gas-phase silylation reaction MoF6 + SiH4 → Mo(SiH3)F5 + HF / ωB97X-D3(BJ) / reaction entropy at 298 K and 1 bar: 25.8 J/(mol K) / zero-point contribution to the reaction enthalpy: 2.7 kJ/mol
the gas-phase ligand exchange ScCl3 + SiH3N(CH3)2 → Sc(N(CH3)2)Cl2 + SiH3Cl / ωB97X-D3(BJ) / reaction entropy at 298 K and 1 bar: -7.4 J/(mol K) / zero-point contribution to the reaction enthalpy: -1.5 kJ/mol